a-Si3N4 with 4.3 NH2 sites and 4.3 NH sites per nm² of surface, Cl atom (no bond to the surface; accepting 3 H bonds from N) of reacted HCl (split into Cl (with no bond to the surface) and H (on N)), coverage 0.86 per nm² / r2SCAN on r2SCAN+rVV10 geometries (remark: one small patch, and a learned potential made the glass; the surface is metastable, as it has a lower form; other products may be lower) / Q_Bader of Cl (ground state): -0.80 e / Bader charge of Cl with the core hole (hole charge included): 0.02 e / Bader electrons gained by the adsorbate upon core-hole creation (overestimates the charge transfer): 0.18
bare Ru(0001), reaction Ru(tmm)(CO)3 → C7H5O3Ru* + H* (by C-H scission; Ru(tmm)(CO)3 = tricarbonyl(trimethylenemethane)ruthenium) at a full inhibitor layer of 1-hexyne (bound by BuCCH → C6H9* + ½ H2; 6.3 per nm²), less one molecule per cell,, 1.57 nm² cell, gas at 10 Pa / transition-state theory on optB88-vdW//r2SCAN+rVV10 (remark: not checked against measurements; with estimated vibrations) / Arrhenius parameter Ea for the rate constant from the adsorbed state at 250 °C: 2.70 eV / log k (base 10, k in s⁻¹) for the surface reaction from the adsorbed state at 250 °C: -13.5 / log10 kr (reverse reaction, kr in s⁻¹) at 250 °C: 10.7 / log10 of the reactive sticking coefficient at 250 °C: -26.7
amorphous In-Ga-Zn oxide (In:Ga:Zn = 1:2:1), Ga atom (neighbours O at 1.82, 1.84, 1.85 and 1.90 Å; nearest metal Zn at 3.17 Å; 4.66 Å from the defect) at an O vacancy (charge +1; the missing O was bonded to 2 Ga and 1 Zn; nearest metals Zn at 1.8 Å, Ga at 1.8 Å, Ga at 2.9 Å, Ga at 3.2 Å and Ga at 3.2 Å) / LAK on r2SCAN geometries (remark: not checked against measurements; a learned potential made the glass; the isotropic part lacks core polarization; this form is never the stable one in HSE06) / isotropic component of the ⁶⁹Ga hyperfine coupling tensor: 31.0 MHz / smallest-magnitude principal value of the ⁶⁹Ga hyperfine tensor: 28.5 MHz / principal ⁶⁹Ga hyperfine coupling constant of intermediate magnitude: 28.8 MHz / largest-magnitude principal component of the gallium-69 hyperfine interaction: 35.7 MHz
ZnO (wurtzite, [V_O] = 6.25% of O sites, uncompensated), stress-free, Zn48O45 cell / DFT-HSE06 (remark: not checked against measurements) / squared thickness-mode coupling factor k_t²: 5.2 %
Si-O bond breaking by HF(aq) plus H3O⁺(aq) in SiO2 modeled as a SiF3-OSiF3 cluster, 3 further explicit waters, etchant at 1 mol/L, its parts already together, an alternative to the lowest path found, associative path / LC-ωPBE-D3(BJ)/SMD//B3LYP-D4 (remark: this method missed its lab check) / maximum Gibbs energy rise from the reactants or any minimum to a later transition state at 25 °C: 54.0 kJ/mol
amorphous Ga-Zn oxide (Ga:Zn = 1:1), O atom (of a hydroxyl; neighbours Zn at 1.97 Å (which has 4 O), Zn at 1.98 Å (4 O), Zn at 2.26 Å (4 O); H at 0.973 Å; 0.97 Å from the defect) at interstitial H (charge -1; as a hydroxyl; nearest metals Zn at 2.5 Å, Ga at 2.6 Å, Zn at 2.6 Å, Zn at 2.6 Å and Zn at 2.6 Å) / DFT-r2SCAN (remark: such values missed their lab check; a learned potential made the glass; it may ionize in a larger cell; metals trap two of the electrons, and in HSE06 such forms are almost never as stable as charge +1; includes a lasting rearrangement of the glass) / ¹⁷O QCC (C_Q): -5.74 MHz / quadrupolar asymmetry: 0.67
wurtzite AlN with Cr on 8.33% of the cation sites, stress-free, one quasi-random Al44Cr4N48 cell, single domain / DFT-HSE06 (remark: not checked against measurements) / elastic stiffness constant C11: 344 GPa / elastic stiffness constant C12: 190 GPa / elastic stiffness constant C13: 122 GPa / elastic stiffness constant C33: 328 GPa / elastic stiffness constant C44: 116 GPa
c-boron monophosphide, Cr_B center, charge +1, 2 unpaired electrons / DFT-r2SCAN / distance between Cr and its 4 nearest P neighbours: 2.20 angstrom / harmonic chromium–phosphorus stretch constant for the 4 closest phosphorus atoms: 14.4 eV/Å²
N_O with added H near the a-HfO2/a-InGaZn4O7 interface, 0.5 Å into the amorphous InGaZn4O7 from interface 1 / DFT-HSE06 (remark: one site in one model; the passivant doesn't stay bonded at the defect; its depth differs with its charge) / net magnetic moment (spin only) in charge state +4: 0.00 Bohr magnetons
HfN in Fm-3m, Ni migration by the interstitial mechanism / PBEsol on r2SCAN geometries (remark: not checked against measurements) / Em (3D): 0.52 eV / formation energy of the highest transition state for Ni migration, referenced to bulk Ni: 6.97 eV / E_int − E_min, with E_int for the true interstitial and E_min for the lowest-energy form, on a host site: 0.02 eV / interstitial migration energy Em along a path that never takes a substitutional site: 0.50 eV
non-crystalline Ga2O3, O atom (of a hydroxyl; neighbours Ga at 1.88 Å (which has 5 O), Ga at 2.08 Å (6 O); H at 0.968 Å; 0.97 Å from the defect) at interstitial H (charge -1; as a hydroxyl; nearest metals Ga at 2.4 Å, Ga at 2.4 Å, Ga at 2.8 Å, Ga at 3.2 Å and Ga at 3.4 Å) / LAK ΔSCF on r2SCAN geometries (remark: a learned potential made the glass; metals trap two of the electrons, and in HSE06 such forms are almost never as stable as charge +1; includes a lasting rearrangement of the glass; without the cell's charged background, about 0.2 eV higher per unit of positive charge) / O 1s XPS binding energy shift vs. the mean over O atoms in the defect-free film: 1.00 eV
solid Hf(C6H10NO)2(NEt2)2 (C6H10NO has SMILES CN=C(C)C=C(C)[O-]), molecular crystal, space group C2/c, 2 formula units per primitive cell, hypothetical packing copied from the Zr analogue / PBE0-D4//rev-vdW-DF2 (remark: the same calculation in rev-vdW-DF2 missed its lab check on differences between like compounds) / static sublimation energy without vibrational contributions: 111.3 kJ/mol / Δ_subH at 298 K (approximated by static Δ_subE − 2RT): 106.3 kJ/mol / D4 dispersion contribution to the static sublimation energy: 129.7 kJ/mol
bare (001) surface of monoclinic HfO2, etch step COF2(g) → COF (on 1 Hf and 1 O) + F (on 2 Hf) (COF2 breaking its C-F bond), 1.06 nm² cell / HSE06-D3(BJ)//r2SCAN+rVV10 (remark: not checked against measurements; the surface is metastable, as it has a lower form) / adsorption energy before reaction (negative if bound): -0.77 eV / reaction energy from the separated reactants to the product: -3.52 eV
the transition state of the gas-phase reaction HN(CH3)2 + Si(OCH3)(OSiH3)3 → Si(OH)(OSiH3)3 + N(CH3)3, singlet path; second reactant: a molecular model of a methoxy group; surface modeled: silica / ωB97X-D3(BJ) / interatomic distance R(H-N) of the cleaving bond: 1.01 angstrom / bond order (Mayer) of the H–N bond undergoing cleavage: 0.94 / interatomic distance R(C-O) of the cleaving bond: 2.00 angstrom / bond order (Mayer) of the C–O bond undergoing cleavage: 0.38 / H-O distance (forming bond): 1.90 angstrom / H–O Mayer bond order (forming bond): 0.04
bare Cu(111) substrate, ordered monolayer of the alcohol C12H26O (R-OH → RO* + ½ H2, R = dodecyl) / BEEF-vdW on rev-vdW-DF2 geometries (remark: not checked against measurements; a small difference, which magnifies errors) / differential reaction energy per molecule from 3.64 to 4.55 molecules/nm² (negative = favorable): -0.3 eV / differential reaction energy per molecule from 4.55 to 5.21 molecules/nm² (negative = favorable): 0.5 eV
breakdown of CCHCO already adsorbed on iridium (211) into CHC* and CO* / RPBE//rev-vdW-DF2 (remark: not checked against measurements) / energy of reaction with all species adsorbed separately: -1.44 eV